Calculated properties

monoclinic Ca15NiIr4O24 (space group P2, #3) | r2SCAN+U | K_0: 121 GPa
tetragonal Ca2ZrPt7P3 (space group I-4m2, #119) | r2SCAN | shear modulus: 55.4 GPa | tensile modulus: 149 GPa | ν: 0.35 | ρ: 12.1 g/cm³ | bulk modulus: 162 GPa | A_U: 0.03
triclinic VN3S2Cl2 (space group P-1, #2) | r2SCAN+rVV10 | E_form: -0.40 eV per atom
Ba6Ag5Sn (space group Immm) | r2SCAN | colour parameter L*: 66 | a* coordinate in CIELAB color space: 1 | b* (CIELAB color): -12 | C*_ab: 12